## Sr2CdP2 [Cmc2_1, no. 36]
r²SCAN+rVV10 results
energy separation ΔE to the next valence band: 0.12 eV

## ScVNi2Sn2 [Pmn2_1, no. 31]
r2SCAN meta-GGA results
energy separation ΔE to the next valence band: 0.00 eV

## Bi7Ta3O18 [P1, no. 1]
r2SCAN meta-GGA results
energy separation ΔE to the next valence band: 0.07 eV

## sodium cyanate (NaOCN) [R3m, no. 160]
r2SCAN meta-GGA results
energy separation ΔE to the next valence band: 0.00 eV

## samarium orthoantimonate (SmSbO4) [P2_1/c, no. 14]
r2SCAN meta-GGA results
energy separation ΔE to the next valence band: 0.00 eV

## LiPmTe2 [R-3m]
r²SCAN+rVV10 results
energy separation ΔE to the next valence band: 0.07 eV

## C12H17N4O6P [Pmn21]
r²SCAN+rVV10 results
energy separation ΔE to the next valence band: 0.00 eV

## RbAgThS3 [Cmcm, no. 63]
r²SCAN+rVV10 results
energy separation ΔE to the next valence band: 0.00 eV

## Rb2TeO4 [C2/m]
r2SCAN meta-GGA results
energy separation ΔE to the next valence band: 0.08 eV

## Ba2V2TeO10 [Pbca, no. 61]
r2SCAN meta-GGA results
energy separation ΔE to the next valence band: 0.00 eV

## C10H6Cl3NO2S [P-1, no. 2]
r²SCAN+rVV10 results
energy separation ΔE to the next valence band: 0.00 eV

## K5H3F2 [C2/m]
r2SCAN meta-GGA results
energy separation ΔE to the next valence band: 0.08 eV